compound & space group & system & theory & remark & isotropic hyperfine interaction with the ²⁹Si nucleus [MHz] & anisotropic ²⁹Si hyperfine constant b (A∥ = a + 2b) [MHz] \\
\hline
beta-trisilicon tetranitride & P6$_{3}$/m & Si$_{N}$–Ti$_{Si}$ center, charge +2, spin 3/2, on the N site with 3 Si at a mean 1.74 Å, about Cs symmetry, nucleus: Si with 4 N at 1.73 to 1.75 Å, 4.14 Å from the atom with the most spin, mean of 2 alike & PBEsol on HSE06 geometries & the ground state is unsure; the isotropic part lacks core polarization & -8.07 & -0.55 \\
elemental silicon & - & Ga$_{Si}$–Cr$_{i}$ center, charge 0, spin 5/2, about C3v symmetry, nucleus: Si with 3 Si at 2.34 to 2.39 Å, 1 Ga at 2.47 Å and 1 Cr at 2.74 Å, 2.74 Å from the atom with the most spin, mean of 3 alike & DD-PBE0 on HSE06 geometries & the isotropic part lacks core polarization & 1.14 & -1.71 \\
4H-SiC & P63mc & Mg on Si's site next to S on C's site, 4H polytype, charge +1, spin 1/2, on the quasi-cubic site of C and the quasi-cubic site of Si, about C1 symmetry, nucleus: Si with 4 C at 1.85 to 1.90 Å, 1.85 Å from the atom with the most spin & hybrid DFT (HSE06) & the isotropic part lacks core polarization & 26.0 & -0.34 \\
zinc blende Si$_{0.5}$Ge$_{0.5}$ & F$\bar{4}$3m & Ag$_{Si}$, an ordered alloy, charge +1, spin 1, about Cs symmetry, nucleus: Si with 4 Ge at 2.40 Å, 10.05 Å from the atom with the most spin, mean of 2 alike & r2SCAN on HSE06 geometries & the isotropic part lacks core polarization & -4.77 & -1.22 \\
alpha-quartz silicon dioxide & P3$_{2}$21 & C$_{Si}$–Li$_{i}$ center, charge 0, spin 1/2, about C1 symmetry, nucleus: Si with 4 O at 1.61 to 1.64 Å, 2.66 Å from the atom with the most spin & PBEsol on HSE06 geometries & the isotropic part lacks core polarization & -14.1 & -2.06 \\
m-zirconium oxide & - & Nb$_{Zr}$–Si$_{Zr}$ center, charge -1, spin 1, about C1 symmetry, nucleus: Si with 4 O at 1.65 to 1.69 Å, part of the defect, 3.6 Å from the atom with the most spin & PBEsol on HSE06 geometries & the isotropic part lacks core polarization & -13.5 & -0.54 \\
disilicon dinitride oxide & Cmc2$_{1}$ & Sc$_{Si}$, charge 0, spin 1/2, about C1 symmetry, nucleus: Si with 1 O at 1.62 Å and 3 N at 1.71 to 1.75 Å, 1.75 Å from the atom with the most spin & PBEsol on HSE06 geometries & the isotropic part lacks core polarization & 18.4 & 0.19 \\
zircon-type ZrSiO$_{4}$ & - & Al$_{Si}$–Y$_{Zr}$ center, charge -1, spin 1/2, about Cs symmetry, nucleus: Si with 4 O at 1.62 to 1.63 Å, 3.51 Å from the atom with the most spin, mean of 2 alike & hybrid DFT (HSE06) & the isotropic part lacks core polarization & 1.28 & -0.33 \\
zircon-type hafnium orthosilicate & - & P$_{Si}$–P$_{Si}$ center, charge -1, spin 1/2, about C1 symmetry, nucleus: Si with 4 O at 1.61 to 1.63 Å, 5.48 Å from the atom with the most spin & r2SCAN on HSE06 geometries & this charge is never the stable one; the isotropic part lacks core polarization & -2.39 & -0.23 \\